{"compound": "YAgTe2", "space_group": "P-421m", "method": "an independent-particle absorption spectrum (r2SCAN+rVV10, shifted to HSE06's gap)", "theoretical maximum solar cell efficiency for a film 30 nm thick [%]": 7.46, "computed offset of the absorption edge above Eg [eV]": 0.50, "birefringence value (Δn) at λ = 589 nm": 0.081, "refractive index n (λ = 589 nm)": 3.71}
{"compound": "ordered In0.75Al0.25P", "space_group": "P-43m", "method": "an independent-particle absorption spectrum (r2SCAN+rVV10, shifted to HSE06's gap)", "theoretical maximum solar cell efficiency for a film 30 nm thick [%]": 5.7, "computed offset of the absorption edge above Eg [eV]": 0.03, "birefringence value (Δn) at λ = 589 nm": 0.000, "refractive index n (λ = 589 nm)": 3.37}